DFT results

abstraction HfCl4(g) + GeH3(g) → HfCl3(g) + GeH3Cl(g) by ωB97X-D3(BJ) => Hirshfeld partial charge on the Hf atom of the first product 0.57 e, Ge-Cl bond length in the second product (bond formed by the reaction) 2.15 Å, Mayer bond order (MBO) of the newly formed Ge–Cl bond in the second product 1.01, Hirshfeld atomic charge of Ge in the second reaction product 0.33 e
the gas-phase abstraction HfI4 + SiCl3 → HfI3 + SiCl3I by ωB97X-D3(BJ) => Hirshfeld partial charge on the Hf atom of the first product 0.37 e, Si-I bond length in the second product (bond formed by the reaction) 2.39 Å, Mayer bond order (MBO) of the newly formed Si–I bond in the second product 1.24, Hirshfeld atomic charge of Si in the second reaction product 0.29 e